crystal	system	method	remark	⁸⁹Y HFC principal value (smallest in magnitude) [MHz]	intermediate-magnitude principal value of the ⁸⁹Y hyperfine tensor [MHz]	largest-magnitude principal value of the ⁸⁹Y hyperfine tensor [MHz]
C-type yttrium oxide	Al–Al complex (Al_Y–Al_Y), charge +1, spin 1/2, on the Y site with 6 O at a mean 2.28 Å and the Y site with 6 O at a mean 2.28 Å, about C1 symmetry, nucleus: Y with 6 O at 2.22 to 2.38 Å, 4.68 Å from the atom with the most spin	hybrid DFT (HSE06)	a lower, rearranged state exists; the isotropic part lacks core polarization	-0.95	-0.97	-3.46